Computed values

Within r²SCAN-L, tetragonal HfWSi [P4/nmm, no. 129] is found to have an average volume per atom of 16.9 Å^3/atom.

Within GGA-PBEsol, AgRb2GaF6 [P-3m1] is found to have an average volume per atom of 18.8 Å^3/atom.